DFT results

- Be2PN3 (#36): HSE06 atomic volume 8 Å³/atom
- Cs16IF15(110) slab (#225): r²SCAN (remark: perhaps lowered by a distortion) surface energy γ 0.1 J/m^2
- TiGeO4 (#65), neutral vacancy on the Ti sublattice (V_Ti), Ti-rich: r²SCAN ΔE_f 14.7 eV
- Bi3ScTa12O36(100) slab (#8): r²SCAN surface energy γ 0.9 J/m^2
- HgIn2Se3 (#12): r2SCAN+rVV10 ε_static (point-charge screening) 10.4
- ScMg2Pt(001) slab (#63): r²SCAN surface energy γ 1.0 J/m^2
- zincblende MgSe: HSE06 calculated smallest direct band-gap energy E_g,dir 3.62 eV [measured: band gap = 4.0 eV (zincblende)]
- Sr2GaTaO6 (#87): r2SCAN+rVV10 total magnetic moment per atom 0.0 μB/atom